Simulation summary

PBE0-D3(BJ)/SMD//B3LYP-D4 run on Si-Si bond of the silicon cluster model SiH3-SiH3 undergoing oxidation by HO2⁻ in aqueous solution, 6 additional explicit water molecules, 1 M etchant, stepwise oxidation, alternative to the lowest pathway found (remark: this method missed its lab check) finished: Gibbs free energy of activation ΔG‡ at 25 °C for the greatest climb from the reactants or any previously reached minimum = 60.7 kJ mol⁻¹
r2SCAN-D4/SMD//B3LYP-D4 run on N(CH3)4⁺-assisted Si–N cleavage by aqueous OH⁻ in the Si(CH2SiH3)(OH)2-NHSiH3 model of SiCN, associative route in 1 M pre-associated etchant with 3 extra explicit solvent waters, an alternative to the lowest-lying route located (remark: this method missed its lab check; ωB97M-V's Si-N barriers are far below those from measured etch rates) finished: Gibbs free energy of activation ΔG‡ at 25 °C for the greatest climb from the reactants or any previously reached minimum = 66.8 kJ mol⁻¹
LC-ωPBE-D3(BJ)/SMD//B3LYP-D4 run on aqueous oxidation of the Si-B bond of SiH2(OH)-BH3⁻ (a cluster model of boron-doped silicon) by H2O2 with NH3, microsolvated by 3 additional waters, 1 M etchant with its components preassociated, oxidation in a single step (remark: this method missed its lab check) finished: Gibbs free energy of activation ΔG‡ at 25 °C for the greatest climb from the reactants or any previously reached minimum = 133.5 kJ mol⁻¹, lg(k/s⁻¹) per bond from Eyring theory at 25 °C and c(preassociated etchant) = 1 mol/L = -10.6
r2SCAN-D4/SMD//B3LYP-D4 run on aqueous cleavage of the Si-O bond of Si(OH)3-OSO2OH (a cluster model of SiO2 in sulfuric acid) by HO2⁻ (keeping its O-O bond), 3 added explicit waters, c(etchant) = 1 mol/L, associative path instead of the lowest path located (remark: this method missed its lab check) finished: Gibbs free energy of activation ΔG‡ at 25 °C for the greatest climb from the reactants or any previously reached minimum = 43.5 kJ mol⁻¹
r2SCAN-D4/SMD//B3LYP-D4 run on Si–N bond cleavage in SiF3-NHSi(CH3)3 (a cluster model of SiCN) by HF together with H3O⁺ in aqueous solution, extra explicit H2O: 3, etchant: 1 mol/L, preassociated, mechanism: associative (remark: this method missed its lab check; another path, with a much lower barrier, may be taken instead; ωB97M-V's Si-N barriers are far below those from measured etch rates) finished: ΔG‡ at 25 °C (maximum rise in G from the reactants or any prior on- or off-path minimum) = 69.3 kJ mol⁻¹, lg(k/s⁻¹) per bond from Eyring theory at 25 °C and c(preassociated etchant) = 1 mol/L = 0.7
DLPNO-CCSD(T)/CBS//B3LYP-D4 plus ωB97M-V/SMD solvation run on the aqueous cleavage of the Si-Si bond of SiH(SiH3)F-SiH3 (a cluster model of silicon) by NH2O⁻, 3 further explicit waters, etchant at 1 mol/L, an alternative to the lowest path found, associative path (remark: this method missed its lab check; rough, as a constrained structure stands in for a saddle) finished: Gibbs free energy of activation ΔG‡ at 25 °C for the greatest climb from the reactants or any previously reached minimum = 63.7 kJ mol⁻¹
r2SCAN-D4/SMD//B3LYP-D4 run on the aqueous cleavage of the Ta-N bond of TaO(OH)2-NHTaO(OH)2 (a cluster model of the oxidised surface of a nitride of Ta) by F⁻, 3 further explicit waters, etchant at 1 mol/L, a path on which the metal first binds the new group (remark: this method missed its lab check; the metal has fewer neighbors than in many solids, so may react far more easily than its film; the metal may hold too few waters; ωB97M-V's barriers on metals are below measured ones; forms with a further bridge, which can be much lower, were left out) finished: Gibbs free energy of activation ΔG‡ at 25 °C for the greatest climb from the reactants or any previously reached minimum = 35.6 kJ mol⁻¹, log10(k_Eyring/s⁻¹) per bond at 25 °C with 1 mol/L etchant = 6.6
r2SCAN-D4/SMD//B3LYP-D4 run on H2C2O4-mediated scission of the Ge–O bond of the GeO2 cluster model Ge(OH)3-OGe(OH)3 in water, 3 added explicit waters, c(etchant) = 1 mol/L, associative path instead of the lowest path located (remark: this method missed its lab check) finished: Gibbs free energy of activation ΔG‡ at 25 °C for the greatest climb from the reactants or any previously reached minimum = 43.1 kJ mol⁻¹
ωB97M-V/C-PCM//B3LYP-D4 run on aqueous oxidation of the Si-Si bond of SiH-Si at a corner of a ten-atom cage cut from silicon and capped with H, as on a (111) face (a cluster model of silicon) by peracetic acid with HF, single-step oxidation, alternative to the lowest path found, 3 added explicit waters, 1 M preassembled etchant (remark: this method missed its lab check) finished: Gibbs free energy of activation ΔG‡ at 25 °C for the greatest climb from the reactants or any previously reached minimum = 137.0 kJ mol⁻¹
ωB97M-V/SMD//B3LYP-D4 run on aqueous oxidation of the Si-H bond of SiH2(NH2)-H (a cluster model of hydrogen-rich nitride or polysilazane) by peracetic acid, stepwise oxidative pathway, 1 M etchant, 3 added explicit waters (remark: this method missed its lab check; probably overstates the barrier, as another protonated group would leave first) finished: Gibbs free energy of activation ΔG‡ at 25 °C for the greatest climb from the reactants or any previously reached minimum = 67.6 kJ mol⁻¹, log10(k_Eyring/s⁻¹) per bond at 25 °C with 1 mol/L etchant = 0.9, log10 k_Eyring (second order, per bond, k in L mol⁻¹ s⁻¹, dilute limit, 25 °C) = 4.9
ωB97M-V/SMD//B3LYP-D4 run on reaction of H3PO4 with MoO2(OH)–OMoO2OH (model compound for MoO3) that cleaves the Mo–O linkage in aqueous solution, 4 addl. explicit H2O, 1 M etchant, alt. path (not lowest found), ligand association at the metal first (remark: this method missed its lab check; the metal has fewer neighbors than in many solids, so may react far more easily than its film; the metal may hold too few waters; ωB97M-V's barriers on metals are below measured ones; forms with a further bridge, which can be much lower, were left out) finished: Gibbs free energy of activation ΔG‡ at 25 °C for the greatest climb from the reactants or any previously reached minimum = 48.8 kJ mol⁻¹
r2SCAN-D4/SMD//B3LYP-D4 run on HF2⁻ attack on a Zr(OH)3-OZr(OH)3 cluster representing ZrO2 with Zr–O bond rupture in aqueous medium, 2 addl. explicit H2O, 1 M etchant, alt. path (not lowest found), ligand association at the metal first (remark: this method missed its lab check; the metal has fewer neighbors than in many solids, so may react far more easily than its film; the metal may hold too few waters; ωB97M-V's barriers on metals are below measured ones; forms with a further bridge, which can be much lower, were left out) finished: Gibbs free energy of activation ΔG‡ at 25 °C for the greatest climb from the reactants or any previously reached minimum = 59.0 kJ mol⁻¹
PBE0-D3(BJ)/SMD//B3LYP-D4 run on reaction of H3PO4 with Ge(OGeH3)(OH)2–OGeH3 (model compound for GeO2) that cleaves the Ge–O linkage in aqueous solution, extra explicit waters: 3, etchant: 1 M, mechanism: associative (remark: this method missed its lab check) finished: Gibbs free energy of activation ΔG‡ at 25 °C for the greatest climb from the reactants or any previously reached minimum = 33.0 kJ mol⁻¹, log10(k_Eyring/s⁻¹) per bond at 25 °C with 1 mol/L etchant = 7.0
ωB97M-V/SMD//B3LYP-D4 run on MoO2(OH)–OMoO2OH + H2O (aqueous Mo–O cleavage, MoO3 cluster model), 1 M etchant, no further explicit water, hydrolysis (remark: this method missed its lab check; the metal has fewer neighbors than in many solids, so may react far more easily than its film; the metal may hold too few waters; ωB97M-V's barriers on metals are below measured ones; forms with a further bridge, which can be much lower, were left out) finished: Gibbs free energy of activation ΔG‡ at 25 °C for the greatest climb from the reactants or any previously reached minimum = 32.5 kJ mol⁻¹, decadic logarithm of the Eyring–Polanyi rate per bond in s⁻¹ at 25 °C in neat water = 7.1
r2SCAN-D4/SMD//B3LYP-D4 run on the aqueous cleavage of the Ge-Si bond of GeH2(OH)-SiH3 (a cluster model of SiGe) by HF2⁻ with NH4⁺, 3 further explicit waters, etchant at 1 mol/L, its parts already together, direct path with no adduct (remark: this method missed its lab check; ωB97M-V's barriers for Ge and SiGe are far above those from measured etch rates) finished: Gibbs free energy of activation ΔG‡ at 25 °C for the greatest climb from the reactants or any previously reached minimum = 142.8 kJ mol⁻¹, lg(k/s⁻¹) per bond from Eyring theory at 25 °C and c(preassociated etchant) = 1 mol/L = -12.2
PBE0-D3(BJ)/SMD//B3LYP-D4 run on the aqueous cleavage of the Si-Cl bond of Si(SiH3)3-Cl (a cluster model of silicon after a halogen's etch) by HF2⁻, 2 further explicit waters, etchant at 1 mol/L, associative path (remark: this method missed its lab check; rough, as its top isn't a saddle) finished: Gibbs free energy of activation ΔG‡ at 25 °C for the greatest climb from the reactants or any previously reached minimum = 26.0 kJ mol⁻¹, log10(k_Eyring/s⁻¹) per bond at 25 °C with 1 mol/L etchant = 8.2
r2SCAN-D4/SMD//B3LYP-D4 run on aqueous cleavage of the Si-Si bond of SiHF-Si on an edge of a ten-atom cage cut from silicon and capped with H, as on a (100) face (a cluster model of silicon) by acid hydrolysis with H3O⁺, microsolvated by 3 extra waters, 1 mol/L etchant, direct reaction without forming an adduct, not the most favorable path found (remark: this method missed its lab check; probably too high, as the hydronium must stay beside the bond) finished: Gibbs free energy of activation ΔG‡ at 25 °C for the greatest climb from the reactants or any previously reached minimum = 147.2 kJ mol⁻¹
LC-ωPBE-D3(BJ)/SMD//B3LYP-D4 run on OH⁻ attack on an AlCl2(H2O)-PH2 cluster representing AlP with Al–P bond rupture in aqueous medium, 3 extra explicit water molecules, etchant 1 M, non-lowest alternative pathway, hydrolysis route (remark: this method missed its lab check; the metal has fewer neighbors than in many solids, so may react far more easily than its film; the metal may hold too few waters; ωB97M-V's barriers on metals are below measured ones) finished: Gibbs free energy of activation ΔG‡ at 25 °C for the greatest climb from the reactants or any previously reached minimum = 57.7 kJ mol⁻¹
DLPNO-CCSD(T)/CBS//B3LYP-D4 plus ωB97M-V/SMD solvation run on oxidation of the Ga–P bond in the GaP cluster model Ga(OH)2(H2O)-PH2 by H2O2 in aqueous solution, 1 M etchant solution, multistep oxidation mechanism, no additional H₂O modeled explicitly (remark: this method missed its lab check; B3LYP-D4 and ωB97M-V disagree, so the saddle may be misplaced; the metal has fewer neighbors than in many solids, so may react far more easily than its film; the metal may hold too few waters; ωB97M-V's barriers on metals are below measured ones) finished: Gibbs free energy of activation ΔG‡ at 25 °C for the greatest climb from the reactants or any previously reached minimum = 95.1 kJ mol⁻¹, log10(k_Eyring/s⁻¹) per bond at 25 °C with 1 mol/L etchant = -3.9
ωB97M-V/SMD//B3LYP-D4 run on aqueous reaction Si(OH)3-CH3 + H2O (Si–C cleavage, low-k organosilicate cluster model), 1 extra explicit H2O, pure water, direct path, no adduct (remark: this method missed its lab check) finished: Gibbs free energy of activation ΔG‡ at 25 °C for the greatest climb from the reactants or any previously reached minimum = 206.4 kJ mol⁻¹, decadic logarithm of the Eyring–Polanyi rate per bond in s⁻¹ at 25 °C in neat water = -23.4
ωB97M-V/C-PCM//B3LYP-D4 run on HF2⁻-induced splitting of the Zr–N bond in the oxidized zirconium nitride surface model Zr(OH)3-NHZr(OH)3 under aqueous conditions, 3 additional explicit water molecules, 1 M etchant, pathway in which the metal first binds the incoming group (remark: this method missed its lab check; the metal has fewer neighbors than in many solids, so may react far more easily than its film; the metal may hold too few waters; ωB97M-V's barriers on metals are below measured ones; forms with a further bridge, which can be much lower, were left out) finished: Gibbs free energy of activation ΔG‡ at 25 °C for the greatest climb from the reactants or any previously reached minimum = 76.3 kJ mol⁻¹, log10(k_Eyring/s⁻¹) per bond at 25 °C with 1 mol/L etchant = -0.6
ωB97M-V/C-PCM//B3LYP-D4 run on NH4⁺-assisted Mo–O cleavage by aqueous HF2⁻ in the MoO2(OH)-OMoO2OH model of MoO3, microsolvated by 3 additional H2O, c(preassociated etchant) = 1 mol/L, entering ligand first adds to the metal center (remark: this method missed its lab check; a lower path may exist; the metal has fewer neighbors than in many solids, so may react far more easily than its film; the metal may hold too few waters; ωB97M-V's barriers on metals are below measured ones; forms with a further bridge, which can be much lower, were left out) finished: Gibbs free energy of activation ΔG‡ at 25 °C for the greatest climb from the reactants or any previously reached minimum = 63.0 kJ mol⁻¹, lg(k/s⁻¹) per bond from Eyring theory at 25 °C and c(preassociated etchant) = 1 mol/L = 1.8
PBE0-D3(BJ)/SMD//B3LYP-D4 run on the aqueous oxidation of the Ge-Ge bond of Ge(OH)2F-GeH3 (a cluster model of germanium) by H2O2, 3 further explicit waters, etchant at 1 mol/L, an alternative to the lowest path found, multistep oxidation (remark: this method missed its lab check; ωB97M-V's barriers for Ge and SiGe are far above those from measured etch rates) finished: Gibbs free energy of activation ΔG‡ at 25 °C for the greatest climb from the reactants or any previously reached minimum = 103.1 kJ mol⁻¹
ωB97M-V/C-PCM//B3LYP-D4 run on oxidation of the Si–Ge bond in the SiGe cluster model SiH2(GeH3)-GeH3 by Cl2 in aqueous solution, oxidation in a single elementary step, 1 molar etchant, 3 more waters included explicitly (remark: this method missed its lab check; ωB97M-V's barriers for Ge and SiGe are far above those from measured etch rates) finished: Gibbs free energy of activation ΔG‡ at 25 °C for the greatest climb from the reactants or any previously reached minimum = 131.5 kJ mol⁻¹, log10(k_Eyring/s⁻¹) per bond at 25 °C with 1 mol/L etchant = -10.2
LC-ωPBE-D3(BJ)/SMD//B3LYP-D4 run on the aqueous cleavage of the Si-Si bond of Si(SiH3)(OH)2-SiH3 (a cluster model of silicon) by OH⁻, 6 further explicit waters, etchant at 1 mol/L, associative path (remark: this method missed its lab check) finished: Gibbs free energy of activation ΔG‡ at 25 °C for the greatest climb from the reactants or any previously reached minimum = 52.5 kJ mol⁻¹, log10(k_Eyring/s⁻¹) per bond at 25 °C with 1 mol/L etchant = 3.6
LC-ωPBE-D3(BJ)/SMD//B3LYP-D4 run on H3O⁺-assisted hydrolysis of Ge(OH)–OGeOH (a cluster mimicking GeO) at the Ge–O bond in water, etchant conc. 1 M, 3 added explicit waters, 2nd alternate to the lowest path located, associative type (remark: this method missed its lab check) finished: Gibbs free energy of activation ΔG‡ at 25 °C for the greatest climb from the reactants or any previously reached minimum = 32.0 kJ mol⁻¹
DLPNO-CCSD(T)/CBS//B3LYP-D4 plus ωB97M-V/SMD solvation run on Si–N bond cleavage in SiF3-NHCH3 (a cluster model of SiCN) by HF together with H3O⁺ in aqueous solution, extra explicit H2O: 3, etchant: 1 mol/L, preassociated, mechanism: associative (remark: this method missed its lab check; ωB97M-V's Si-N barriers are far below those from measured etch rates) finished: Gibbs free energy of activation ΔG‡ at 25 °C for the greatest climb from the reactants or any previously reached minimum = 74.9 kJ mol⁻¹, lg(k/s⁻¹) per bond from Eyring theory at 25 °C and c(preassociated etchant) = 1 mol/L = -0.3
ωB97M-V/SMD//B3LYP-D4 run on wet H3PO4 etch of the Si-O bond of SiF3-OAl(OH)3⁻ (Al-silicate cluster), extra explicit waters: 3, etchant: 1 M, mechanism: associative (remark: this method missed its lab check; the metal has fewer neighbors than in many solids, so may react far more easily than its film; the metal may hold too few waters; forms with a further bridge, which can be much lower, were left out) finished: Gibbs free energy of activation ΔG‡ at 25 °C for the greatest climb from the reactants or any previously reached minimum = 38.1 kJ mol⁻¹, log10(k_Eyring/s⁻¹) per bond at 25 °C with 1 mol/L etchant = 6.1
ωB97M-V/C-PCM//B3LYP-D4 run on aqueous cleavage of the Si-Si bond of SiH(OSiH3)2-SiH3 (a cluster model of silicon's native oxide) by water (helped by H3PO4), extra explicit waters: 3, etchant: 1 M, mechanism: associative (remark: this method missed its lab check) finished: Gibbs free energy of activation ΔG‡ at 25 °C for the greatest climb from the reactants or any previously reached minimum = 118.6 kJ mol⁻¹, log10(k_Eyring/s⁻¹) per bond at 25 °C with 1 mol/L etchant = -8.0
LC-ωPBE-D3(BJ)/SMD//B3LYP-D4 run on aqueous-phase reaction of HF2⁻ with SiH(SiH3)2-SiH3 (Si cluster model) that breaks the Si-Si bond, extra explicit waters: 6, etchant: 1 M, mechanism: associative (remark: this method missed its lab check; rough, as its top isn't a saddle) finished: Gibbs free energy of activation ΔG‡ at 25 °C for the greatest climb from the reactants or any previously reached minimum = 144.3 kJ mol⁻¹, log10(k_Eyring/s⁻¹) per bond at 25 °C with 1 mol/L etchant = -12.5
r2SCAN-D4/SMD//B3LYP-D4 run on H3O⁺-assisted hydrolysis of Si(OSiH3)(OH)2–OSiH3 (a cluster mimicking SiO2) at the Si–O bond in water, extra explicit waters: 6, etchant: 1 M, mechanism: associative (remark: this method missed its lab check; probably too high, as the hydronium must stay beside the bond) finished: Gibbs free energy of activation ΔG‡ at 25 °C for the greatest climb from the reactants or any previously reached minimum = 75.9 kJ mol⁻¹, log10(k_Eyring/s⁻¹) per bond at 25 °C with 1 mol/L etchant = -0.5
ωB97M-V/C-PCM//B3LYP-D4 run on aqueous cleavage of the Si-C bond of Si(OH)3-C6H5 (a cluster model of a low-k film, as made or after a plasma) by water, neat H₂O, direct path not via an adduct, 3 added explicit H₂O (remark: this method missed its lab check) finished: Gibbs free energy of activation ΔG‡ at 25 °C for the greatest climb from the reactants or any previously reached minimum = 171.4 kJ mol⁻¹, decadic logarithm of the Eyring–Polanyi rate per bond in s⁻¹ at 25 °C in neat water = -17.2